Calculated properties

[MACE-MPA-0 (machine-learned potential)] monoclinic ordered Sn2Si0.5Ge0.5N4 (space group Pm, #6): formation energy = 0.0 eV per atom